With transition-state theory on optB88-vdW//r²SCAN+rVV10 (no better than guessing on published processes), we obtain for the initial uptake of MoCl5 after the inhibitor aniline (100 Pa; a full layer wherever it stays) on bare NiAl(110) versus amorphous SiO2 with 4.1 OH per nm² (precursor at 10 Pa) (remark: r2SCAN+rVV10 missed its lab check on sticking probabilities; first steps on ideal surfaces, not a film's selectivity; one patch of a glass that a learned potential made; the slab has a lower form; this approach missed its lab check on selectivity) a decimal log of the ratio of uptake rates on NiAl(110) and on SiO2 at 250 °C of 0.0, a decimal log of the ratio of uptake rates on NiAl(110) and on SiO2 at 400 °C of 0.4 and a decimal log of the ratio of uptake rates on NiAl(110) and on SiO2 at 550 °C of 1.0.